Computed values

Pd3CuO (space group Pm-3m, No. 221) | PET-OMat-S (machine-learned potential) | K0 134 GPa
Cu4Fe3Ni (space group P-4m2, No. 115) | SevenNet-l3i5 (machine-learned potential) | K0 149 GPa